When the reaction MoH2(cyclo[C(CH2CH2)CHCHCHCH])(EtCp)* → MoH2(EtCp)* + cyclo[C(CH2CH2)CHCHCHCH]* on Mo(110) is calculated with optB88-vdW//rev-vdW-DF2 (remark: the same calculation in rev-vdW-DF2 missed its lab check), the energy barrier for the surface reaction from the adsorbed initial state is 0.31 eV.
When SiHOH(a) → SiOH(a) + H(a) on the Ru(10-11) facet is calculated with optB88-vdW//rev-vdW-DF2 (remark: the same calculation in rev-vdW-DF2 missed its lab check), the energy barrier for the surface reaction from the adsorbed initial state is 0.01 eV.
When the reaction Ir(MeCp)(chd)* → Ir(cyclo[C(CH2)CHCHCHCH])(chd)* + H* on Ir(111) precovered with 7.4 O per nm² (1.61 nm² cell, chd: 1,3-cyclohexadiene) is calculated with r²SCAN+rVV10//rev-vdW-DF2 (remark: the same calculation in rev-vdW-DF2 missed its lab check on clean surfaces' barriers; an adsorbed state may be short-lived; the barrier may be too high, as the path starts above the reactants' lowest state), the energy barrier for the surface reaction from the adsorbed initial state is 1.08 eV.
When N(CH3)2* dissociation into CH3NCH2* and H* on the Si-terminated C49-TiSi2(021) surface (a < c < b) is calculated with optB88-vdW//rev-vdW-DF2 (remark: the same calculation in rev-vdW-DF2 missed its lab check), the energy barrier for the surface reaction from the adsorbed initial state is 1.43 eV.
We ran rev-vdW-DF2 on CH2CHCHCO(a) → CHCHCHCO(a) + H(a) on the Rh(111) facet (remark: this method missed its lab check) and found that its energy barrier for the surface reaction from the adsorbed initial state is 0.57 eV and its apparent activation energy relative to the gas-phase reactant is -2.43 eV.
We ran r²SCAN+rVV10//rev-vdW-DF2 on the reaction Al(acac)* → Al* + acac* on Al/Co-terminated CoAl(110) (acac: acetylacetonate) (remark: the same calculation in rev-vdW-DF2 missed its lab check; the slab's lower magnetic state isn't used) and found that its energy barrier for the surface reaction from the adsorbed initial state is 1.93 eV.